DFT results

Formula & Case & Functional & Remark & Result \\
\hline
atomic O adsorbed on Ir(111) precovered with 1.9 CH2CHCH2 per nm² & 1.03 nm² cell & rev-vdW-DF2 & - & sum of net atomic Bader charges over the adsorbate -0.80 e; adsorbate-induced work function change 0.10 eV; wavenumber of the stiffest harmonic adsorbate mode 488 1/cm \\
N2H4 on amorphous Si3N4 (4.3 NH2 and 4.3 NH per nm²) & coverage 0.86 per nm², intact & r2SCAN+rVV10 & one small patch, and a learned potential made the glass; the surface is metastable, as it has a lower form & adsorbate charge state from Bader charge analysis (net charge, electron gain negative) -0.02 e; ΔE_vac on adsorption -0.22 eV \\
Cl2* on rutile TiO2(110) chlorinated with 2.6 on-top and 2.6 bridging Cl per nm² & coverage 0.87 per nm², intact & r2SCAN+rVV10 & - & adsorbate charge state from Bader charge analysis (net charge, electron gain negative) -0.07 e; ΔE_vac on adsorption -0.12 eV \\
CH3OH adsorbed on the Mo(110) surface with 2.3 preadsorbed Cp ligands per nm² & 1.75 nm² cell & rev-vdW-DF2 & - & sum of net atomic Bader charges over the adsorbate -0.08 e; adsorbate-induced work function change -0.07 eV; wavenumber of the stiffest harmonic adsorbate mode 3135 1/cm \\
HCOOH adsorbed on a free monolayer of MoS2 & coverage 0.72 per nm², intact & r2SCAN+rVV10 & - & adsorbate charge state from Bader charge analysis (net charge, electron gain negative) -0.02 e; ΔE_vac on adsorption -0.04 eV \\
CH2 on Si-terminated tetragonal WSi2(112) & - & rev-vdW-DF2 & the surface itself rearranges & sum of net atomic Bader charges over the adsorbate -1.22 e; work function change upon adsorption at one adsorbate per 1.24 nm² -0.20 eV; wavenumber of the stiffest harmonic adsorbate mode 3009 1/cm \\
H2S adsorbed on fluorinated hexagonal La2O3(0001), with 15.0 F per nm² & coverage 0.83 per nm², intact & r2SCAN+rVV10 & one of several forms of this termination; the surface is metastable, as it has a lower form & adsorbate charge state from Bader charge analysis (net charge, electron gain negative) 0.07 e; ΔE_vac on adsorption -0.37 eV \\
Ru(acac)3 on the hydroxylated α-Al2O3(0001) surface with 15.3 bridging OH per square nanometre & coverage 0.73 per nm², intact & r2SCAN+rVV10 & - & adsorbate charge state from Bader charge analysis (net charge, electron gain negative) 0.01 e; ΔE_vac on adsorption -0.41 eV; absolute value of the Hirshfeld magnetic moment on the adsorbate 0.99 Bohr magnetons \\
EtI adsorbed on Si(100)-(2×1), with one Cl on each dimer atom & coverage 0.85 per nm², intact & r2SCAN+rVV10 & - & adsorbate charge state from Bader charge analysis (net charge, electron gain negative) 0.02 e; ΔE_vac on adsorption 0.16 eV \\
HBr adsorption complex on an amorphous SiO2 surface carrying Si-CH3 groups (4.1 groups/nm²) & coverage 0.69 per nm², intact & r2SCAN+rVV10 & one small patch, and a learned potential made the glass & adsorbate charge state from Bader charge analysis (net charge, electron gain negative) -0.01 e; ΔE_vac on adsorption 0.11 eV \\
CHC on Si-terminated NiSi2(111) & - & rev-vdW-DF2 & - & sum of net atomic Bader charges over the adsorbate -1.50 e; work function change upon adsorption at one adsorbate per 1.15 nm² -0.08 eV; wavenumber of the stiffest harmonic adsorbate mode 3038 1/cm \\
trimethylaluminium on clean GaN(10-10) & coverage 1.01 per nm², intact & r2SCAN+rVV10 & partly dissociated, with a bond stretched by over 18%; at best metastable, as a reacted form is lower in r2SCAN+rVV10 & adsorbate charge state from Bader charge analysis (net charge, electron gain negative) 0.30 e; ΔE_vac on adsorption -0.22 eV \\
SiI2OCH(CH2N(CH3)2)(CH3) adsorbed on Ni-terminated δ-Ni2Si(100) (axes b < a < c) & - & rev-vdW-DF2 & - & sum of net atomic Bader charges over the adsorbate 0.12 e; work function change upon adsorption at one adsorbate per 1.57 nm² -0.74 eV; wavenumber of the stiffest harmonic adsorbate mode 3071 1/cm \\
MoNCl4 adsorbed on Mo/N-terminated β-Mo2N(001) & - & rev-vdW-DF2 & some starts fell apart, so it may be short-lived & sum of net atomic Bader charges over the adsorbate -1.54 e; work function change upon adsorption at one adsorbate per 1.08 nm² 1.33 eV; wavenumber of the stiffest harmonic adsorbate mode 890 1/cm \\
Ru(EtCp)2 adsorbed on Ge(100)-(2×1), with one H on each dimer atom & coverage 0.78 per nm², intact & r2SCAN+rVV10 & - & adsorbate charge state from Bader charge analysis (net charge, electron gain negative) -0.02 e; ΔE_vac on adsorption -0.21 eV \\
SiH3SiHSiH3 adsorbed at the Si-terminated (011) face of MnP-structured RhSi, with axes b < a < c & - & rev-vdW-DF2 & an adsorbate has partly split & sum of net atomic Bader charges over the adsorbate 0.45 e; work function change upon adsorption at one adsorbate per 1.58 nm² -0.18 eV; wavenumber of the stiffest harmonic adsorbate mode 2127 1/cm \\
AlH adsorbate on the aluminum-terminated (001) face of θ-CuAl2 & - & rev-vdW-DF2 & - & sum of net atomic Bader charges over the adsorbate -0.29 e; work function change upon adsorption at one adsorbate per 1.46 nm² 0.12 eV; wavenumber of the stiffest harmonic adsorbate mode 1168 1/cm \\
CH3CHOH adsorbed on the Rh(111) surface precovered with 6.0 × 10^14 Cl atoms/cm² & 1.01 nm² cell & rev-vdW-DF2 & - & sum of net atomic Bader charges over the adsorbate 0.03 e; adsorbate-induced work function change -0.20 eV; wavenumber of the stiffest harmonic adsorbate mode 3180 1/cm \\
CHOH(ads) on Al3Sc(111) with Al/Sc termination & - & rev-vdW-DF2 & - & sum of net atomic Bader charges over the adsorbate -1.39 e; work function change upon adsorption at one adsorbate per 1.16 nm² -0.28 eV; wavenumber of the stiffest harmonic adsorbate mode 3555 1/cm \\
Ta(NH)F4 adsorbed on the N termination of epsilon-TaN(10-11) & - & rev-vdW-DF2 & some starts fell apart, so it may be short-lived & sum of net atomic Bader charges over the adsorbate -1.10 e; work function change upon adsorption at one adsorbate per 1.12 nm² 0.83 eV; wavenumber of the stiffest harmonic adsorbate mode 3266 1/cm \\
CCHCHCHC on the (111) surface of platinum & - & rev-vdW-DF2 & - & sum of net atomic Bader charges over the adsorbate -0.26 e; work function change upon adsorption at one adsorbate per 1.29 nm² -0.76 eV; wavenumber of the stiffest harmonic adsorbate mode 3090 1/cm \\
trifluoroacetylacetone (enol) adsorbed on bare Ru(0001) & coverage 0.99 per nm², intact & r2SCAN+rVV10 & - & adsorbate charge state from Bader charge analysis (net charge, electron gain negative) -0.88 e; work function shift upon adsorption -0.28 eV \\
cyclo[C(CHCH2)CHCHCHCH] adsorbed on Ru/Si-terminated CsCl-type RuSi(110) & - & rev-vdW-DF2 & - & sum of net atomic Bader charges over the adsorbate -0.38 e; work function change upon adsorption at one adsorbate per 0.97 nm² -0.75 eV; wavenumber of the stiffest harmonic adsorbate mode 3128 1/cm \\
XeF2 adsorbed on bare monoclinic ZrO2(-111) & coverage 0.75 per nm², intact & r2SCAN+rVV10 & at best metastable, as a reacted form is lower in r2SCAN+rVV10 & adsorbate charge state from Bader charge analysis (net charge, electron gain negative) 0.00 e; ΔE_vac on adsorption -0.30 eV \\
WCl5/H/Si0.5Ge0.5(100)-(2×1) with 1 ML H, i.e. one H per surface dimer atom & coverage 0.82 per nm², intact & r2SCAN+rVV10 & one random arrangement of the alloy & adsorbate charge state from Bader charge analysis (net charge, electron gain negative) -0.22 e; ΔE_vac on adsorption 0.70 eV; absolute value of the Hirshfeld magnetic moment on the adsorbate 0.98 Bohr magnetons \\
ZnEt2 adsorbed on bare GaAs(110) & coverage 0.74 per nm², intact & r2SCAN+rVV10 & at best metastable, as a reacted form is lower in r2SCAN+rVV10 & adsorbate charge state from Bader charge analysis (net charge, electron gain negative) -0.01 e; ΔE_vac on adsorption -0.29 eV \\
AlMe2Cl adsorbed on the bare Pd(111) surface & coverage 0.95 per nm², intact & r2SCAN+rVV10 & partly dissociated, with a bond stretched by over 18% & adsorbate charge state from Bader charge analysis (net charge, electron gain negative) 0.60 e; work function shift upon adsorption -0.29 eV \\
AlMe2Cl adsorbed on hydroxylated bixbyite In2O3(111), with 3.4 bridging OH per nm² & coverage 0.56 per nm², intact & r2SCAN+rVV10 & at best metastable, as a reacted form is lower in r2SCAN+rVV10 & adsorbate charge state from Bader charge analysis (net charge, electron gain negative) 0.09 e; ΔE_vac on adsorption 0.44 eV \\
BCl3 on the bare In0.5Ga0.5As(110) surface & coverage 0.69 per nm², intact & r2SCAN+rVV10 & the alloy is an ordered stand-in & adsorbate charge state from Bader charge analysis (net charge, electron gain negative) -0.50 e; ΔE_vac on adsorption 0.35 eV \\
NH2 adsorption complex on clean Al(111) & coverage 0.91 per nm², intact & r2SCAN+rVV10 & some Bader basins are ill defined & adsorbate charge state from Bader charge analysis (net charge, electron gain negative) -0.93 e \\
Ti(N(CH3)2)2Cl2 adsorbed on Si-terminated C54-TiSi2(111) precovered with 17.6 Si per nm² & 1.36 nm² cell & rev-vdW-DF2 & the surface itself rearranges; the layer rearranges into a lower form than its reference; the layer has a lower arrangement that the search missed; the search may have missed a lower arrangement of the layer & sum of net atomic Bader charges over the adsorbate -0.07 e; adsorbate-induced work function change 0.07 eV; wavenumber of the stiffest harmonic adsorbate mode 3016 1/cm \\
Al(CH3CH(CH2)CH3)3 adsorbed on Al/Co-terminated CoAl(110) precovered with 3.8 CO per nm² & 1.6 nm² cell & rev-vdW-DF2 & an adsorbed state may be short-lived; it may split as it lands & sum of net atomic Bader charges over the adsorbate 0.08 e; adsorbate-induced work function change -0.65 eV; wavenumber of the stiffest harmonic adsorbate mode 3037 1/cm \\